The F_i-Y_Hf associate in monoclinic hafnium oxide (P21/c) (charge -2, atom: F with 2 Hf at 2.18 to 2.26 Å, 7 O at 2.32 to 2.78 Å and 1 Y at 2.43 Å, part of the defect) was studied in HSE06 ΔSCF on r²SCAN geometries (remark: such values missed their lab check, which had only other elements), where its ΔE_B(F 1s) relative to F_O (q = +1) equals -2.32 eV.

The C_N-C_B associate in h-boron nitride (P63/mmc) (at the measured lattice, charge 0, C2v symmetry, atom: the other of the defect's two C, with 1 C and 2 B as neighbours) was studied in r²SCAN, where its Einstein frequency along the stiffest axis (all other atoms fixed) equals 1231 cm^-1, its Einstein wavenumber along the intermediate principal axis (all other atoms fixed) equals 1142 cm^-1 and its Einstein wavenumber along the softest principal axis (all other atoms fixed) equals 466 cm^-1.

Ga-Zn-O in the amorphous phase (Ga:Zn at. ratio 1:1) (quenched structure 6, no defects) was studied in LAK ΔSCF on r²SCAN geometries (remark: such values missed their lab check; a learned potential made the glass), where its Δ[E_B(O 1s) − E_B(Ga 2p)] (mean binding energies, relative to crystalline β-Ga2O3) equals -0.02 eV and its shift in mean XPS binding energy difference (O 1s − Zn 2p), referenced to crystalline ZnO equals -0.12 eV.

Within HSE, H_i near the SiO2/Si0.5Ge0.5(001) interface, Si0.5Ge0.5 coherently strained to Si (0.6 Å inside a-SiO2 from interface 1, Si coordination number 2 (q = +1) and 1 (q = -1)) (remark: one site in one model; its rebonding leaves an atom further out short of a bond) is found to have a net spin polarization N↑ − N↓ in charge state -1 of 0.00 μB, a shortest bond distance from the H atom, to a neighbouring Si, charge state -1 of 1.504 Å and an IAO charge on the hydrogen atom (q = -1) of -0.14 e.

Within r²SCAN, Br hopping between interstitial positions in TiAl3 (titanium trialuminide) (I4/mmm) (minimum-energy state with Br replacing and expelling an Al atom, at the highest saddle for diffusion within the (001) plane, 3 Al and 2 Ti around Br, displaced host Al) is found to have a minimum Br-Al distance of 2.20 Å, a minimum Br-Ti distance of 2.32 Å and a Br–vacancy distance (vacancy on the nearest ideal Al site) of 1.24 Å.

Within r²SCAN, an ordered alloy with Co on 1 of 8 Ti sites in TiN (titanium nitride) (Fm-3m) (neutral Ti7CoN8 cell of symmetry Fm-3m, in tension along [100], other stresses relaxed) is found to have a strain energy at 15% tensile strain of 189.7 meV atom⁻¹, a strain energy at 17.5% tensile strain of 235.0 meV atom⁻¹ and a strain energy at 20% tensile strain of 279.2 meV atom⁻¹.

Within HSE, In on Ge's site next to N on Ge's site in diamond-cubic Ge (Fd-3m) (net spin 0 μB at charge 0 and 1 μB at charge -1) (remark: depends on the cell's size; such values missed their lab check) is found to have a ΔE_rel at q = 0, initial geometry q = -1 of 0.03 eV, a HR factor, q = 0, starting at the q = -1 geometry of 2.0, a ħΩ (charge 0, 0/-1 configuration coordinate) of 16 meV, a ΔE_rel at q = -1, initial geometry q = 0 of 0.03 eV, a HR factor, q = -1, starting at the q = 0 geometry of 1.8 and a ħΩ (charge -1, 0/-1 configuration coordinate) of 16 meV.

Interstitial H (charge -1; 2.5 Å into the amorphous SiO2 from the SiO2/Hf0.5Zr0.5O2 interface nearest the channel's lower face; nearest its centre are H at 0.0 Å, Si at 1.5 Å and O at 2.3 Å) in a stack of Hf0.5Zr0.5O2/SiO2 on Si(001) was studied in PBEsol on HSE06 geometries (remark: atoms' shifts narrowly missed their lab check; one small model of the interface; atoms move off their sites), where its initial-state Si 2p binding energy shift due to the defect, for a single atom 3.1 Å from the defect centre equals 0.49 eV, its initial-state Si 2p binding energy shift due to the defect, for a single atom 3.2 Å from the defect centre equals -0.91 eV, its initial-state O 1s binding energy shift due to the defect, for a single atom 3.2 Å from the defect centre equals -0.02 eV, its initial-state Si 2p binding energy shift due to the defect, for a single atom 3.3 Å from the defect centre equals 0.10 eV, its initial-state O 1s binding energy shift due to the defect, for a single atom 3.3 Å from the defect centre equals 0.07 eV and its initial-state O 1s binding energy shift due to the defect, for a single atom 3.4 Å from the defect centre equals 0.04 eV.

Within HSE06 ΔSCF on r²SCAN+rVV10 geometries, a surface Ti atom (bonded to 5 O, and to O of the adsorbate; 0.7 Å below the adsorbate-free surface's top heavy atom) beside intact adsorbed SiMe3(OMe) on pristine anatase TiO2(101) (surface concentration Γ = 0.86 nm⁻²) (remark: its lab check passed, but had no case like this; its calibration, in a metal, may not carry over; less sure, as electrons probably drifted into a level that the hole pulls down; less sure for a transition metal in a compound) is found to have a Ti 2p3/2 binding energy (referenced to the vacuum level of the adsorbate-free surface, calibrated to one measured line) of 463.73 eV.

Within r²SCAN, Nb diffusion along the Σ7 (321)[-111] symmetric tilt grain boundary in bcc Mo (remark: this method missed its lab check) is found to have an energy of substitutional Nb above the most favourable Nb configuration there of 0.00 eV, an energy of the Nb–vacancy complex on Mo sites above the most stable Nb configuration there of 1.45 eV and an energy of interstitial or interstitialcy Nb above the most favourable Nb configuration there of 1.69 eV.

An In atom (bonded to 6 O; 2.48 Å from the defect) at an O vacancy (charge +2; the missing O was bonded to 3 In and 1 Ga; nearest metals In at 2.0 Å, In at 2.1 Å, Ga at 2.3 Å, In at 2.5 Å and Ga at 3.3 Å) in In-Ga-O in the amorphous phase (In:Ga at. ratio 1:1) was studied in LAK on r²SCAN geometries (remark: such values missed their lab check, which had only other elements; a learned potential made the glass), where its ¹¹⁵In NQCC (C_Q) equals -260 MHz.

Within r²SCAN-D4//ωB97X-D3(BJ), the gas-phase ion-pair formation e⁻ + ScCl2(OSiMe3) → ScCl2⁺ + OSiMe3⁻ + e⁻ (remark: not checked against measurements) is found to have a reaction threshold energy from thermochemistry at 0 K of 9.92 eV.

The point defect Ir_i in alpha-alumina (R-3c) (charge +1, atom: Ir with 6 O at 2.01 to 2.54 Å and 2 Al at 2.20 to 2.36 Å, part of the defect) was studied in r²SCAN ΔSCF (remark: such values missed their lab check, which had only other elements; the frozen core may make Ir's shifts too large), where its ΔE_B(Ir 4f) relative to Ir_Al (q = 0) equals -1.30 eV, its initial-state contribution to the Ir 4f core-level shift relative to substitutional Ir on the Al site in charge state 0 equals -1.14 eV and its core-hole screening contribution to the Ir 4f binding-energy shift with respect to substitutional Ir_Al with charge 0 equals -0.16 eV.

Within DLPNO-CCSD(T)/CBS//B3LYP-D4 plus ωB97M-V/SMD solvation, the conversion of Br2 and AlCl2(AsH2)(H2O) to AsH2Br and AlBrCl2(H2O) in an aqueous medium (1 M in pure H2O, no dissociation, no explicit solvent waters) (remark: checked against only a few measurements) is found to have a G(products) − G(reactants) at 25 °C of -248.5 kJ mol⁻¹.

Within DD-PBE0, Cl on O's site in amorphous InGaZnO4 (at an O site originally bonded to Ga at 1.86 Å, Zn at 1.97 Å, In at 2.21 Å) (remark: a learned potential made the glass; not checked against measurements; one site in one model; one of its charges may have a lower form; includes a lasting rearrangement of the glass) is found to have an E_CBM - E(+/-) of -0.47 eV.

Within rev-vdW-DF2, CH3CHCH2 adsorbed on Ni-terminated δ-Ni2Si(100) (axes b < a < c) precovered with 13.4 Si per nm² (1.05 nm² cell) (remark: the surface itself rearranges) is found to have a shortest C-Si distance (adsorbate C, surface Si) of 1.90 Å, a longest C–H bond in the adsorbed species of 1.11 Å and a maximum C–C bond distance in the adsorbate of 1.54 Å.

Ge–O bond cleavage in GeF3-OSiH3 (a cluster model of SiGe oxide) by HCl in aqueous solution (associative route in 1 M pre-associated etchant with 3 extra explicit solvent waters) was studied in PBE0-D3(BJ)/SMD//B3LYP-D4 (remark: this method missed its lab check), where its log10(k_Eyring/s⁻¹) per bond at 25 °C with 1 mol/L pre-associated etchant equals 7.2.

A Ti atom (bonded to 4 Br, and to 2 Si and 2 Ti of the surface) of intact adsorbed TiBr4 on bare (001) surface of C54-TiSi2 (surface concentration Γ = 0.64 nm⁻²) was studied in r²SCAN ΔSCF on r²SCAN+rVV10 geometries (remark: its lab check passed, but had no case like this; the thin slab distorts; the surface is metastable, as it has a lower form; partly dissociated, with a bond stretched by over 18%; its calibration, in a metal, may not carry over; less sure for a transition metal in a compound), where its Ti 2p3/2 BE (vs. E_F, one-point calibration to experiment) equals 454.34 eV.

the gas-phase dissociation MoCl5(OSiMe3)⁺ → MoCl4(OSiMe3)⁺ + Cl was studied in ωB97M-V//ωB97X-D3(BJ) (remark: not checked against measurements; the ion is at best metastable), where its ΔE of dissociation at 0 K equals 0.49 eV.

Within HSE, P vacancy near the pseudomorphic In0.5Ga0.5As/InP(001) interface (d = 5.2 Å from interface 1 into InP, NN: 4 In) (remark: one site in one model; one charge is only metastable; this method missed its lab check) is found to have a ΔQ (+3/+1) of 17.5 amu^½ Å.

Within HSE06-D3(BJ)//r²SCAN+rVV10 with a ωB97M-V cluster correction, the reaction Si-N-H* + BCl3 → Si-N-BCl2* + HCl (next cycle's ligand exchange; following N-H* + SiCl4 → N-SiCl3* + HCl and then N-SiCl3* + NH3 → N-SiCl2(NH2)* + HCl and then N-SiCl2(NH2)* + NH3 → N-SiCl(NH2)2* + HCl and then N-SiCl(NH2)2* + NH3 → N-Si(NH2)3* + HCl; the grafted Si is bonded to one NH of the surface) on β-Si3N4(0001) functionalized with 6.0 NH2 and 6.0 NH per square nanometer (1.50 nm² surface cell) (remark: r2SCAN+rVV10 missed its lab check on barriers) is found to have an E_a as the largest rise from a minimum to a saddle point of 1.12 eV, a barrier height measured from the separated reactants of -0.72 eV, a reverse energy barrier, maximum climb from a local minimum to a saddle point of 0.24 eV and an overall energy barrier including desorption (largest rise from any state to a subsequent one) of 1.13 eV.

Within r²SCAN, TiAl (titanium aluminide) (P4/mmm) (CuAu-type (L1_0), uniaxial-stress compression along [100]) (remark: run without spin, though a magnetic state lies lower at the highest stress) is found to have a separation of the titanium–aluminum neighbours most extended by the load at 10% applied compressive strain of 2.959 Å, a separation of the titanium–aluminum neighbours most extended by the load at 12% applied compressive strain of 2.989 Å, a separation of the titanium–aluminum neighbours most extended by the load at 14% applied compressive strain of 3.022 Å and a separation of the titanium–aluminum neighbours most extended by the load at 16% applied compressive strain of 3.060 Å.

Within r²SCAN, a Zn atom (bonded to 4 O; 3.63 Å from the defect) at interstitial H (charge -1; as H on metal; nearest metals In at 1.8 Å, In at 1.9 Å, Zn at 2.9 Å, In at 3.0 Å and In at 3.2 Å) in In-Zn-O in the amorphous phase (In:Zn at. ratio 2:1) (remark: not checked against measurements; a learned potential made the glass; usually not the lowest form at this charge; without the cell's charged background, about 0.2 eV higher per unit of positive charge; with the core hole its sign may differ) is found to have an initial-state ΔBE(Zn 1s) vs. the Zn mean in the defect-free film of 0.32 eV and an initial-state Zn 1s core-level shift (CLS) from the same atom's binding energy in the pristine structure of 0.02 eV.

An O atom (bonded to H and C) of intact adsorbed HCOOH on clean (110)-oriented In0.5Ga0.5As surface (surface concentration Γ = 0.69 nm⁻²) was studied in r²SCAN+rVV10 (remark: the alloy is an ordered stand-in), where its bond distance R(O–H) equals 1.00 Å, its bond distance R(O–C) equals 1.30 Å and its perpendicular height above the outermost heavy atom of the adsorbate-free substrate equals 2.3 Å.